DFT results

crystal & space group & method & remark & highest zone-center phonon frequency [cm-1] \\
\hline
orthorhombic CeFeNiSi & Cmcm & PET-OMat-S (machine-learned potential) & without LO-TO splitting & 414 \\